Q: What does r2SCAN+rVV10 give for Sr₄Se₃ (R3̄m, No. 166)?
A: The B_0 is 35 GPa.